First-principles data

PBEsol on rescaled r2SCAN geometries gives (0001) cleavage through a layer of substitutional Cr on Ru sites in Ru (space group P6_3/mmc) (3.95 Cr per nm² or 1 per 4 primitive cells of the plane, neutral cell, cut between atomic planes 2.13 Å apart) (remark: the same calculation in r2SCAN missed its lab check; may be of another magnetic state) a change in the relaxed work of separation per Cr atom (its segregation energy from the crystal to the new surface, negative if it embrittles) of 0.20 eV and a relative change in the relaxed work of separation (from the pure crystal's) of 2.1 %.